DFT results

We ran PBEsol on the band of the Hf-O stretch of OH bonded to Hf (mixed with the bend of OH bonded to Hf; the lower in wavenumber of 2 such; 2 modes per cell) at the reacting site before the step Hf-O-H* + ZrCl4 → Hf-O-ZrCl3* + HCl (earlier: HfCl4 binds at O-H and loses Cl as HCl, then H2O replaces the grafted group's Cl with OH, releasing HCl (three times)) on α-cristobalite SiO2(101) with 4.9 single silanols per nm² (1.6 nm² cell) (remark: such values missed their lab check in r2SCAN+rVV10) and found that its harmonic vibrational frequency (intensity-weighted average) is 531 1/cm.